Simulation summary

formula	symmetry	functional	result
rhombohedral AuV$_2$N	R$\bar{3}$m	r²SCAN	N(E$_F$) including spin-orbit coupling 0.41 per eV per atom
Y8Sb4AsSe3	R-3m	r²SCAN+rVV10	N(E$_F$) including spin-orbit coupling 0.33 per eV per atom
tetragonal Zn$_2$PtTi$_3$	P4mm	r²SCAN	N(E$_F$) including spin-orbit coupling 0.53 per eV per atom; cohesive energy including spin-orbit coupling 4.13 eV per atom
La3IrPd	C2/m	r²SCAN	N(E$_F$) including spin-orbit coupling 0.81 per eV per atom
orthorhombic Ba$_2$SbS$_3$	Immm	r²SCAN+rVV10	N(E$_F$) including spin-orbit coupling 0.18 per eV per atom
orthorhombic GaAu$_5$Mg$_2$	Pbam	r²SCAN	N(E$_F$) including spin-orbit coupling 0.26 per eV per atom
orthorhombic Au$_4$Cu$_3$Ti	Pmma	r²SCAN	N(E$_F$) including spin-orbit coupling 0.49 per eV per atom
tetragonal NbHfSi	I4/mmm	r²SCAN	N(E$_F$) including spin-orbit coupling 0.46 per eV per atom; cohesive energy including spin-orbit coupling 6.42 eV per atom
Pd6Pt3Zn	P21/m	r²SCAN	N(E$_F$) including spin-orbit coupling 1.26 per eV per atom
rhombohedral Zr$_2$PTe	R3m	r²SCAN	N(E$_F$) including spin-orbit coupling 0.52 per eV per atom
triclinic CrTe$_3$	P$\bar{1}$	r²SCAN+rVV10	N(E$_F$) including spin-orbit coupling 0.23 per eV per atom
Sr5Bi3	P63/mcm	r²SCAN+rVV10	N(E$_F$) including spin-orbit coupling 0.04 per eV per atom
tetragonal AlCu$_2$Hf$_2$	P4/mbm	r²SCAN	N(E$_F$) including spin-orbit coupling 0.49 per eV per atom; cohesive energy including spin-orbit coupling 5.00 eV per atom
tetragonal Sn$_3$AgPt$_4$La$_2$	P$\bar{4}$m2	r²SCAN	N(E$_F$) including spin-orbit coupling 0.53 per eV per atom
ZrTaRh2	Amm2	r²SCAN	N(E$_F$) including spin-orbit coupling 0.69 per eV per atom; cohesive energy including spin-orbit coupling 6.56 eV per atom
rhombohedral PtRh$_6$Ba$_3$B$_2$	R$\bar{3}$m	r²SCAN	N(E$_F$) including spin-orbit coupling 0.47 per eV per atom
rhombohedral U$_3$InLi$_3$Se$_8$	R$\bar{3}$m	r²SCAN	N(E$_F$) including spin-orbit coupling 0.26 per eV per atom
rhombohedral SnAu$_8$Ca$_3$	R3m	r²SCAN	N(E$_F$) including spin-orbit coupling 0.27 per eV per atom
tetragonal PuS$_2$	P4/nmm	r²SCAN	N(E$_F$) including spin-orbit coupling 0.40 per eV per atom
triclinic In$_2$Ba$_2$Sb$_2$P	P$\bar{1}$	r²SCAN+rVV10	N(E$_F$) including spin-orbit coupling 0.22 per eV per atom
orthorhombic AuNiMn	Imm2	r²SCAN	N(E$_F$) including spin-orbit coupling 0.33 per eV per atom
tetragonal Au$_5$Sr$_2$Ge	I4mm	r²SCAN	N(E$_F$) including spin-orbit coupling 0.29 per eV per atom
monoclinic Bi$_2$GaAu$_2$	C2/m	r²SCAN	N(E$_F$) including spin-orbit coupling 0.41 per eV per atom
tetragonal Ir$_4$RhSc$_5$	P4/mmm	r²SCAN	N(E$_F$) including spin-orbit coupling 0.19 per eV per atom; cohesive energy including spin-orbit coupling 6.18 eV per atom